Computed values

At the HSE level, interstitial H near the interface of HfO2 on Ge(001) (3.9 Å into the Ge from interface 1, the upper (001) face of Ge against HfO2, bonded to 1 Ge at charge +1, bonded to 1 Ge at charge -1) (remark: one site in one model; one charge is only metastable; includes a wider rearrangement of the stack; not converged with the cell's size; its depth differs with its charge; this method missed its lab check) shows a transition level above valence band of Ge (+1/0) of 2.94 eV, a transition level below conduction band of Ge (+1/0) of -2.27 eV, a transition level above valence band of amorphous HfO2 (+1/0) of 4.78 eV, a transition level below conduction band of amorphous HfO2 (+1/0) of 0.78 eV, a transition level above valence band of Ge (+1/-1) of 1.62 eV and a transition level below conduction band of Ge (+1/-1) of -0.95 eV.
According to r²SCAN, O interstitial close to the Ge(001)/GeO2 interface (depth of 0.6 Å in amorphous GeO2 from interface 1, 2 Ge neighbor(s) in charge state 0, 2 Ge neighbor(s) in charge state -2) (remark: one site in one model; one charge is only metastable; the defect moves or rebonds away from this site; the same calculation in HSE06 missed its lab check) has a transition level above valence band of Ge (0/-2) of 0.81 eV.